Relaxed structures from a DFT study of these cases:
- an O vacancy with added H near the interface of Al2O3 on cation-terminated In0.5Ga0.5As(001)
- an O vacancy near the interface of Al2O3 on cation-terminated In0.5Ga0.5As(001)

They can include metastable forms and reference structures, such as a clean host or a free molecule. Learned potentials proposed many of the starting structures, and made any amorphous part.

A periodic cell (Al58As48Ga28H3In28O97, net moment 1 μB), relaxed in HSE06:
262
Lattice="11.849 0 0 0 11.7451 0 0.4268 0.5867 31.418" pbc="T T T"
In 6.52 5.6 0.045
In 0.469 0.083 0.094
Ga 9.08 3.1 0.091
O 7.872 10.581 0.115
Ga 2.664 3.269 0.226
In 11.428 6.589 0.306
In 6.144 0.044 0.448
Ga 8.964 9.256 0.834
Ga 2.918 9.162 0.869
As 4.398 4.694 1.512
As 7.653 1.782 1.664
As 10.267 4.672 1.654
As 7.543 7.438 1.748
As 1.693 1.646 1.827
As 1.559 7.453 1.835
As 10.553 10.743 1.886
As 4.455 10.607 2.011
In 0.065 3.196 3.12
In 5.943 3.242 3.084
Ga 9.039 0.341 3.227
Ga 8.906 6.045 3.239
Ga 3.127 6.055 3.18
In 6.023 8.936 3.287
In 0.096 9.093 3.324
Ga 3.031 0.324 3.39
As 1.712 4.607 4.62
As 7.663 10.506 4.619
As 4.489 1.771 4.711
As 10.344 1.808 4.707
As 7.544 4.602 4.686
As 10.326 7.536 4.666
As 4.366 7.558 4.721
As 1.708 10.523 4.783
In 6.066 0.216 6.115
Ga 3.067 3.192 6.148
In 0.128 6.096 6.104
Ga 8.992 9.038 6.124
In 11.922 0.286 6.16
Ga 8.957 3.201 6.172
In 6.01 6.111 6.164
Ga 3.056 9.052 6.214
As 1.704 1.729 7.618
As 7.622 1.695 7.612
As 4.424 4.641 7.624
As 10.367 4.655 7.599
As 1.68 7.565 7.622
As 7.62 7.593 7.608
As 4.462 10.525 7.613
As 10.348 10.507 7.593
Ga 8.986 0.219 9.062
Ga 3.084 0.251 9.065
In 6.039 3.178 9.075
In 11.948 3.186 9.091
Ga 3.065 6.11 9.07
Ga 9.01 6.123 9.062
In 11.931 9.043 9.076
In 6.032 9.052 9.095
As 4.461 1.71 10.537
As 10.357 1.675 10.52
As 1.692 4.681 10.54
As 7.646 4.654 10.527
As 4.457 7.538 10.534
As 1.707 10.51 10.503
As 10.358 7.567 10.56
As 7.625 10.518 10.551
Ga 3.063 9.012 11.939
In 6.079 0.281 12.031
Ga 3.097 3.218 11.951
Ga 9.004 3.157 11.975
In 6.084 6.12 12.038
Ga 8.958 9.015 12.008
In 11.952 11.951 11.987
In 11.979 6.139 12.059
As 1.71 1.75 13.349
As 10.392 4.589 13.446
As 4.438 10.475 13.359
As 10.348 10.462 13.433
As 7.666 1.751 13.512
As 4.476 4.638 13.466
As 1.726 7.637 13.516
As 7.632 7.591 13.56
Ga 3.033 11.952 14.71
In 12.015 3.146 14.919
Ga 9.004 5.977 14.934
Ga 3.171 6.169 14.912
Ga 9.054 11.958 14.91
In 6.014 3.168 15.009
In 11.861 9.018 14.989
In 5.96 9.12 14.976
As 4.442 1.461 16.248
As 1.856 4.62 16.307
As 1.57 10.713 16.257
As 10.505 1.606 16.367
As 7.571 10.677 16.406
As 7.601 4.64 16.476
As 10.48 7.325 16.46
As 4.47 7.591 16.521
Ga 8.497 8.561 17.144
Ga 2.743 9.028 17.532
Ga 3.067 2.898 17.6
Ga 9.249 3.22 17.712
In 6.695 6.766 17.818
In 0.492 6.011 17.989
In 0.419 0.556 18.078
O 1.414 7.876 18.232
H 10.259 4.274 18.346
In 5.869 0.588 18.383
O 1.582 2.254 18.625
H 8.142 10.838 18.636
O 8.451 2.007 18.801
O 4.329 3.356 18.895
O 2.531 10.008 19.162
O 8.409 10.48 19.502
O 4.001 0.788 19.644
O 3.477 5.978 19.591
Al 4.781 4.875 19.693
O 6.167 6.044 19.741
Al 1.108 8.734 19.734
O 0.73 4.829 19.77
O 11.311 9.463 19.886
O 5.429 10.283 19.924
O 11.53 11.934 20.006
Al 1.168 3.146 20.078
Al 3.758 10.842 20.167
Al 10.126 10.81 20.23
Al 8.389 1.854 20.492
Al 4.289 2.325 20.566
O 11.896 7.27 20.595
Al 6.968 10.09 20.699
O 6.669 1.842 20.894
O 11.506 2.669 20.861
Al 3.186 6.856 21.004
O 2.332 8.356 21.019
O 2.654 3.14 21.135
O 5.202 3.884 21.116
O 9.483 0.63 21.244
Al 0.488 5.75 21.237
O 7.167 8.39 21.338
O 8.707 3.371 21.44
Al 6.254 6.813 21.364
Al 10.932 8.526 21.446
O 9.518 9.762 21.583
Al 11.411 0.998 21.715
Al 6.853 3.684 21.852
O 3.084 10.728 21.872
Al 10.395 3.481 22.002
O 2.126 5.774 22.042
O 4.61 6.972 22.025
O 7.192 11.253 22.02
O 4.416 1.28 22.131
O 11.041 5.098 22.263
O 6.993 5.49 22.32
O 1.275 1.07 22.381
Al 6.141 0.964 22.455
O 9.867 7.493 22.502
Al 2.15 9.307 22.528
Al 2.859 4.183 22.57
Al 8.457 8.596 22.643
O 0.33 9.165 22.563
Al 2.931 0.532 22.766
Al 9.012 11.365 22.839
O 10.905 11.51 23.081
O 6.642 2.638 23.243
O 10.989 2.366 23.251
O 4.163 4.767 23.587
Al 10.297 6.154 23.553
O 1.494 3.812 23.677
O 2.891 8.139 23.681
Al 1.042 2.089 23.847
Al 3.809 6.599 23.762
O 8.81 1.088 23.913
O 7.589 7.661 23.929
O 8.646 9.914 23.861
Al 11.831 10.289 23.91
Al 7.347 5.942 24.006
O 9.01 5.171 24.231
O 1.776 10.336 24.183
O 2.806 1.395 24.33
O 6.177 12.192 24.324
O 11.765 6.45 24.502
Al 7.323 1.756 24.558
Al 1.134 5.17 24.814
O 5.22 6.762 24.79
Al 10.279 1.631 24.886
O 12.069 1.418 25.233
Al 5.018 4.76 25.217
O 6.805 4.77 25.195
Al 8.171 8.892 25.22
Al 2.411 8.99 25.159
O 2.658 5.887 25.256
O 11.041 9.566 25.306
O 6.35 9.527 25.437
O 9.494 7.54 25.595
Al 8.543 4.118 25.706
O 10.236 3.327 25.787
Al 11.418 7.81 25.797
Al 6.072 11.23 25.811
Al 3.71 1.514 25.867
O 4.608 3.098 25.927
Al 5.394 8.134 25.931
O 7.839 2.495 26.016
O 1.269 8.302 26.281
O 3.739 8.746 26.269
O 9.736 12.219 26.266
O 1.005 4.321 26.356
O 4.578 11.838 26.49
Al 0.738 1.039 26.846
O 8.602 9.66 26.783
Al 10.275 10.501 26.752
O 4.535 5.38 26.935
Al 2.632 5.095 27.041
O 2.394 1.497 27.095
Al 11.392 3.644 27.118
Al 9.391 6.622 27.097
O 11.152 6.561 27.101
O 6.581 7.454 27.108
O 12.086 11.179 27.109
O 6.943 12.034 27.182
O 8.72 5.019 27.251
Al 8.452 1.265 27.356
Al 2.617 8.081 27.646
Al 4.862 3.676 27.707
O 11.541 2.044 27.879
O 1.935 6.431 28.013
Al 7.643 8.792 28.105
O 3.112 3.796 28.202
Al 5.602 6.325 28.162
O 10.849 9.413 28.232
Al 5.434 12.124 28.334
O 4.917 2.095 28.416
O 8.731 2.644 28.511
O 6.261 4.609 28.478
Al 12.127 6.17 28.486
O 8.876 7.421 28.515
O 4.176 7.55 28.454
O 6.099 9.678 28.51
Al 12.23 10.387 28.644
Al 3.088 1.949 28.737
Al 7.993 4.2 28.726
O 11.728 4.466 28.712
O 1.981 9.521 28.716
O 9.245 12.025 28.804
O 3.737 11.896 29.114
Al 10.596 1.336 29.245
Al 10.02 8.44 29.487
Al 5.207 8.545 29.472
O 8.478 9.476 29.557
O 11.463 7.158 29.713
O 6.196 7.092 29.776
Al 3.055 10.481 29.77
Al 8.069 11.134 29.773
O 11.758 11.727 29.754
O 6.532 12.041 29.816
O 1.715 2.092 29.892
Al 0.629 3.488 30.026
O 8.309 4.716 30.441
O 10.876 2.63 30.56
O 4.19 9.38 30.602
H 4.129 3.203 30.666
O 1.492 4.598 31.059
O 10.473 8.779 31.204
O 2.173 10.792 31.252

A periodic cell (Al58As48Ga28H3In28O97, charge -1), relaxed in HSE06:
262
Lattice="11.849 0 0 0 11.7451 0 0.4268 0.5867 31.418" pbc="T T T"
In 0.451 0.09 0.086
Ga 9.088 3.103 0.108
In 6.524 5.587 0.05
O 7.857 10.575 0.11
Ga 2.659 3.266 0.226
In 11.437 6.583 0.315
In 6.142 0.049 0.446
Ga 8.957 9.254 0.826
Ga 2.911 9.172 0.871
As 4.393 4.691 1.509
As 7.649 1.783 1.667
As 10.266 4.676 1.664
As 7.537 7.435 1.742
As 1.681 1.644 1.821
As 1.56 7.457 1.837
As 10.542 10.742 1.881
As 4.451 10.613 2.009
In 0.06 3.191 3.124
In 5.934 3.239 3.085
Ga 9.03 0.336 3.226
Ga 8.897 6.048 3.24
Ga 3.124 6.054 3.178
In 6.015 8.933 3.279
In 0.084 9.095 3.32
Ga 3.019 0.325 3.385
As 1.707 4.606 4.612
As 7.654 10.501 4.61
As 4.475 1.769 4.704
As 10.334 1.804 4.702
As 7.535 4.602 4.68
As 10.317 7.536 4.66
As 4.36 7.557 4.715
As 1.697 10.524 4.776
In 6.051 0.208 6.102
Ga 3.056 3.191 6.145
In 0.117 6.091 6.096
Ga 8.98 9.034 6.12
In 11.911 0.282 6.161
Ga 8.945 3.197 6.166
In 5.999 6.108 6.164
Ga 3.045 9.051 6.206
As 1.692 1.729 7.611
As 7.603 1.69 7.59
As 4.411 4.638 7.615
As 10.357 4.651 7.585
As 1.666 7.564 7.604
As 7.609 7.59 7.599
As 4.453 10.52 7.6
As 10.335 10.502 7.583
Ga 8.96 0.213 9.046
Ga 3.075 0.248 9.056
In 6.025 3.168 9.067
In 11.934 3.185 9.089
Ga 3.049 6.111 9.058
Ga 8.999 6.114 9.053
In 6.017 9.046 9.092
In 11.918 9.035 9.069
As 4.449 1.705 10.527
As 10.324 1.674 10.489
As 7.634 4.643 10.507
As 1.677 4.686 10.525
As 4.442 7.529 10.518
As 10.346 7.557 10.545
As 1.703 10.501 10.479
As 7.608 10.516 10.538
Ga 3.085 3.224 11.941
Ga 3.057 9.008 11.932
In 11.926 11.944 11.935
In 6.061 0.272 12.034
Ga 8.979 3.145 11.971
In 6.066 6.1 12.023
Ga 8.939 9.002 11.995
In 11.964 6.135 12.06
As 1.654 1.759 13.282
As 10.371 4.579 13.43
As 4.406 10.479 13.354
As 10.351 10.452 13.387
As 7.644 1.746 13.51
As 4.47 4.627 13.46
As 1.715 7.637 13.503
As 7.598 7.584 13.529
Ga 2.987 12.004 14.666
In 12.011 3.145 14.907
Ga 8.972 5.972 14.905
Ga 3.162 6.165 14.907
Ga 9.05 11.927 14.873
In 5.95 3.112 15.043
In 11.851 9.029 14.975
In 5.951 9.135 14.975
As 4.407 1.371 16.247
As 1.559 10.718 16.24
As 10.505 1.585 16.335
As 1.861 4.606 16.294
As 10.477 7.312 16.411
As 7.597 10.654 16.375
As 7.582 4.63 16.456
As 4.457 7.595 16.513
Ga 8.5 8.548 17.075
Ga 2.715 9.024 17.53
Ga 3.066 2.848 17.58
Ga 9.336 3.294 17.648
In 6.697 6.771 17.811
In 0.461 5.986 17.957
In 0.417 0.552 18.082
H 10.414 4.405 18.097
O 1.388 7.859 18.233
In 6.054 0.766 18.454
O 1.544 2.277 18.609
H 8.118 10.819 18.665
O 8.688 2.182 18.894
O 4.29 3.366 18.894
O 2.489 10.001 19.158
O 8.397 10.474 19.532
O 3.49 5.997 19.6
O 3.879 0.8 19.694
Al 4.778 4.873 19.695
O 6.173 6.041 19.743
Al 1.098 8.733 19.733
O 0.728 4.85 19.776
O 11.296 9.469 19.893
O 5.354 10.194 20.033
O 11.527 11.94 20.016
Al 1.153 3.163 20.07
Al 10.115 10.819 20.238
Al 3.731 10.85 20.162
Al 8.487 1.938 20.549
Al 4.215 2.328 20.554
O 11.895 7.29 20.62
Al 6.924 10.103 20.719
O 11.511 2.685 20.886
O 6.783 1.926 20.984
Al 3.204 6.885 21.006
O 2.323 8.366 21.032
O 2.625 3.158 21.145
O 5.18 3.874 21.118
Al 0.515 5.774 21.242
O 9.509 0.646 21.283
Al 6.264 6.825 21.36
O 7.186 8.396 21.355
O 8.756 3.432 21.536
Al 10.935 8.548 21.464
O 9.536 9.792 21.622
Al 11.418 1.007 21.725
Al 6.848 3.677 21.874
O 3.065 10.74 21.89
Al 10.438 3.515 22.049
O 4.623 6.992 22.034
O 7.192 11.272 22.036
O 4.44 1.311 22.139
O 2.15 5.794 22.052
O 11.091 5.127 22.298
O 6.988 5.499 22.327
O 1.28 1.079 22.394
Al 6.163 1 22.467
O 9.873 7.513 22.523
Al 2.149 9.323 22.539
Al 2.875 4.199 22.571
O 0.329 9.193 22.582
Al 2.949 0.556 22.748
Al 8.46 8.617 22.657
Al 9.009 11.382 22.856
O 10.904 11.546 23.148
O 11.019 2.386 23.282
O 6.612 2.69 23.31
O 4.174 4.786 23.597
Al 10.319 6.177 23.567
O 1.519 3.823 23.693
O 2.893 8.148 23.693
Al 3.824 6.616 23.754
O 8.801 1.119 23.929
Al 1.058 2.099 23.859
O 7.599 7.67 23.949
O 8.641 9.932 23.886
Al 11.836 10.305 23.937
Al 7.374 5.948 24.002
O 9.035 5.187 24.244
O 1.773 10.338 24.219
O 6.185 0.464 24.343
O 2.822 1.401 24.33
O 11.781 6.469 24.527
Al 7.317 1.783 24.587
Al 1.148 5.181 24.823
O 5.217 6.775 24.808
Al 10.3 1.621 24.875
Al 5.034 4.779 25.219
O 6.826 4.799 25.214
Al 8.177 8.898 25.236
Al 2.415 8.993 25.173
O 12.09 1.433 25.254
O 2.669 5.894 25.28
O 11.045 9.57 25.33
O 6.353 9.534 25.459
O 9.501 7.546 25.615
Al 8.556 4.126 25.71
O 10.238 3.322 25.794
Al 11.429 7.82 25.817
Al 6.078 11.239 25.815
Al 3.72 1.525 25.865
O 4.62 3.11 25.934
Al 5.397 8.141 25.944
O 7.832 2.511 26.057
O 1.279 8.306 26.304
O 3.745 8.758 26.287
O 9.744 12.22 26.267
O 1.008 4.332 26.366
O 4.587 11.852 26.505
O 8.607 9.661 26.804
Al 10.28 10.505 26.767
Al 0.749 1.047 26.862
Al 2.643 5.106 27.046
O 4.553 5.388 26.95
O 2.406 1.507 27.101
Al 11.396 3.645 27.117
Al 9.403 6.62 27.108
O 11.162 6.568 27.117
O 6.589 7.462 27.124
O 12.091 11.188 27.125
O 6.948 12.037 27.191
O 8.746 5.01 27.266
Al 8.462 1.26 27.353
Al 4.875 3.685 27.708
Al 2.622 8.088 27.659
O 11.549 2.053 27.891
O 1.947 6.435 28.033
Al 7.655 8.783 28.12
O 3.124 3.806 28.208
Al 5.616 6.326 28.172
O 10.858 9.415 28.248
Al 5.434 12.14 28.333
O 4.926 2.108 28.427
O 8.796 2.629 28.539
O 6.288 4.603 28.481
Al 12.138 6.169 28.495
O 8.885 7.412 28.53
O 4.185 7.559 28.465
O 6.126 9.68 28.547
Al 3.096 1.963 28.741
Al 8.02 4.187 28.732
O 11.728 4.468 28.717
O 1.98 9.533 28.73
Al 12.227 10.403 28.663
O 9.236 12.005 28.796
O 3.743 11.906 29.121
Al 10.55 1.371 29.236
Al 10.033 8.434 29.498
Al 5.215 8.546 29.488
O 8.492 9.464 29.577
O 11.472 7.153 29.725
O 6.197 7.086 29.789
Al 3.059 10.492 29.774
Al 8.053 11.12 29.765
O 11.733 11.75 29.759
O 6.531 12.054 29.816
O 1.723 2.1 29.895
Al 0.628 3.489 30.025
O 8.317 4.707 30.449
O 10.877 2.639 30.575
O 4.191 9.387 30.609
H 4.128 3.201 30.67
O 1.489 4.602 31.059
O 10.484 8.775 31.215
O 2.169 10.803 31.252

A periodic cell (Al58As48Ga28H2In28O98), relaxed in r2SCAN:
262
Lattice="11.849 0 0 0 11.7451 0 0.4268 0.5867 31.418" pbc="T T T"
In 6.548 5.613 0.047
In 0.487 0.082 0.123
Ga 9.088 3.096 0.086
O 7.916 10.618 0.126
Ga 2.684 3.284 0.243
In 11.443 6.609 0.314
In 6.154 0.067 0.445
Ga 2.941 9.172 0.908
Ga 8.996 9.283 0.857
As 4.402 4.73 1.517
As 7.665 1.806 1.672
As 10.27 4.687 1.651
As 1.717 1.668 1.847
As 7.564 7.471 1.752
As 1.573 7.468 1.858
As 10.57 10.77 1.914
As 4.468 10.64 2.024
In 0.084 3.23 3.13
In 5.955 3.28 3.097
Ga 9.056 0.377 3.246
Ga 3.143 6.082 3.205
Ga 8.921 6.076 3.248
In 6.047 8.974 3.304
Ga 3.053 0.358 3.417
In 0.118 9.119 3.354
As 1.731 4.639 4.644
As 7.685 10.55 4.639
As 4.505 1.81 4.737
As 10.356 1.851 4.723
As 7.562 4.644 4.702
As 4.379 7.598 4.737
As 10.332 7.571 4.69
As 1.731 10.562 4.809
In 6.095 0.266 6.149
In 0.148 6.139 6.132
In 0.093 0.335 6.186
Ga 3.088 3.236 6.179
Ga 8.979 3.252 6.192
In 6.029 6.159 6.19
Ga 3.079 9.094 6.24
Ga 9.007 9.088 6.153
As 1.725 1.78 7.649
As 7.65 1.762 7.643
As 10.381 4.704 7.629
As 1.705 7.613 7.649
As 7.635 7.649 7.639
As 4.485 10.569 7.637
As 10.355 10.57 7.621
As 4.437 4.695 7.654
Ga 3.116 0.303 9.085
Ga 9.014 0.3 9.104
In 6.067 3.248 9.117
In 11.972 3.244 9.134
Ga 3.086 6.164 9.111
Ga 9.031 6.183 9.09
In 6.043 9.102 9.146
In 11.945 9.098 9.095
As 1.737 10.562 10.508
As 4.482 1.769 10.562
As 10.373 1.76 10.586
As 1.72 4.739 10.587
As 7.665 4.744 10.573
As 4.462 7.589 10.594
As 10.377 7.624 10.586
As 7.647 10.597 10.573
In 0.17 0.28 12.001
Ga 3.141 3.283 11.994
Ga 9.029 3.282 12.044
Ga 3.046 9.065 11.983
Ga 8.984 9.099 12.013
In 6.101 0.352 12.071
In 6.109 6.196 12.123
In 11.998 6.2 12.106
As 1.758 1.821 13.392
As 4.419 10.549 13.365
As 10.429 10.503 13.418
As 7.686 1.847 13.545
As 4.521 4.668 13.538
As 10.387 4.729 13.548
As 1.729 7.688 13.591
As 7.653 7.738 13.602
Ga 9.179 0.331 14.814
Ga 3.069 12.017 14.764
In 0.202 3.232 14.94
Ga 3.19 6.197 14.959
Ga 9.018 6.202 15.035
In 5.91 9.211 15.011
In 6.051 3.202 15.144
In 11.826 9.042 15.087
As 1.605 10.731 16.269
As 7.759 10.686 16.254
As 4.488 1.45 16.363
As 10.521 1.69 16.371
As 1.863 4.683 16.372
As 7.621 4.82 16.514
As 4.507 7.612 16.564
As 10.345 7.559 16.695
O 7.354 11.957 17.39
Ga 2.732 8.992 17.525
Ga 3.052 2.916 17.599
Ga 9.324 3.418 17.636
Ga 8.487 8.947 17.826
In 6.771 6.938 17.931
In 0.42 0.557 18.049
In 0.316 5.998 17.994
H 10.458 4.469 18.131
O 1.433 7.812 18.233
In 5.792 0.59 18.62
O 1.584 2.247 18.635
O 8.522 2.383 18.836
O 4.338 3.298 18.916
O 2.531 9.952 19.172
O 8.489 10.158 19.36
O 3.529 5.878 19.619
O 3.908 0.753 19.661
Al 4.871 4.814 19.68
Al 1.11 8.672 19.726
O 0.735 4.804 19.796
O 6.208 6.021 19.787
O 5.485 10.365 19.834
O 11.318 9.398 19.877
O 11.511 11.864 19.953
Al 1.167 3.13 20.084
Al 10.083 10.711 20.137
Al 3.742 10.788 20.16
Al 8.36 1.83 20.409
O 6.611 1.397 20.522
Al 4.262 2.302 20.575
O 11.88 7.221 20.609
Al 7.073 10.018 20.565
O 11.492 2.622 20.846
Al 3.176 6.786 20.994
O 2.332 8.294 21.02
O 9.442 0.579 21.146
O 5.374 3.762 21.052
O 2.675 3.131 21.153
Al 0.459 5.706 21.26
O 7.163 8.361 21.33
Al 6.237 6.823 21.38
O 8.645 3.316 21.467
Al 10.93 8.489 21.457
Al 11.418 0.919 21.627
O 9.548 9.74 21.606
Al 6.918 3.815 21.941
O 3.105 10.668 21.873
Al 10.368 3.42 21.992
O 4.59 6.948 22.034
O 7.235 11.116 21.974
O 4.423 1.224 22.103
O 2.104 5.744 22.068
Al 6.145 0.801 22.314
O 1.278 1.038 22.331
O 10.989 5.049 22.265
O 6.97 5.541 22.396
O 9.843 7.463 22.509
Al 2.155 9.251 22.527
Al 2.812 4.153 22.602
O 0.338 9.109 22.578
Al 8.446 8.59 22.651
Al 2.929 0.488 22.753
Al 9.044 11.302 22.78
O 6.694 2.461 23.019
O 10.932 11.477 23.01
O 10.976 2.345 23.259
O 4.171 4.715 23.557
Al 10.251 6.116 23.558
O 1.452 3.773 23.686
O 2.897 8.112 23.702
Al 0.998 2.041 23.814
Al 3.805 6.566 23.753
O 8.84 1.017 23.859
O 8.676 9.905 23.875
Al 11.831 10.268 23.896
O 7.572 7.686 23.953
Al 7.243 5.992 24.106
O 1.779 10.321 24.183
O 2.786 1.372 24.302
O 8.942 5.179 24.264
O 6.171 12.12 24.254
Al 7.332 1.674 24.439
O 11.736 6.415 24.5
Al 1.106 5.139 24.819
O 5.254 6.721 24.763
Al 10.259 1.603 24.879
O 12.052 1.355 25.215
Al 4.965 4.693 25.222
O 6.746 4.681 25.175
O 2.659 5.835 25.231
Al 8.171 8.902 25.228
Al 2.404 8.976 25.173
O 11.041 9.553 25.301
O 6.34 9.506 25.434
O 9.482 7.538 25.61
Al 8.509 4.075 25.697
Al 3.678 1.469 25.848
O 10.221 3.304 25.795
Al 11.4 7.787 25.797
Al 6.053 11.212 25.776
O 7.829 2.427 25.904
O 4.564 3.053 25.929
Al 5.392 8.112 25.92
O 1.257 8.271 26.287
O 3.734 8.689 26.281
O 9.722 12.192 26.257
O 0.995 4.286 26.362
O 4.548 11.793 26.45
Al 10.268 10.479 26.75
Al 0.724 1.001 26.833
O 8.585 9.655 26.8
O 4.508 5.348 26.93
O 2.376 1.462 27.088
Al 11.377 3.614 27.127
Al 2.612 5.05 27.052
O 11.133 6.521 27.102
Al 9.368 6.598 27.1
O 6.559 7.419 27.103
O 12.081 11.142 27.121
O 8.66 5.007 27.232
O 6.92 12.001 27.162
Al 8.423 1.241 27.326
Al 4.842 3.636 27.723
Al 2.606 8.039 27.663
O 11.529 2.005 27.875
O 1.914 6.392 28.014
Al 7.616 8.781 28.113
O 3.093 3.754 28.216
Al 5.572 6.305 28.174
O 10.832 9.38 28.23
Al 5.431 12.062 28.333
O 4.907 2.044 28.409
O 8.608 2.631 28.451
O 6.213 4.596 28.506
Al 12.103 6.144 28.497
O 8.855 7.406 28.519
O 4.153 7.509 28.494
O 6.05 9.663 28.484
Al 3.076 1.896 28.734
Al 7.948 4.195 28.723
O 11.715 4.435 28.721
O 1.973 9.47 28.741
Al 12.226 10.335 28.652
O 9.258 12.025 28.801
O 3.72 11.848 29.105
Al 10.648 1.265 29.263
Al 9.997 8.426 29.497
Al 5.194 8.53 29.489
O 8.448 9.467 29.569
O 11.436 7.137 29.719
O 6.216 7.097 29.767
Al 3.042 10.445 29.795
Al 8.096 11.139 29.792
O 11.779 11.67 29.775
O 6.534 12.001 29.814
O 1.708 2.058 29.897
Al 0.635 3.47 30.035
O 8.321 4.714 30.426
O 10.878 2.596 30.553
O 4.195 9.364 30.632
H 4.135 3.212 30.679
O 1.502 4.591 31.056
O 10.49 8.812 31.197
O 2.178 10.778 31.283
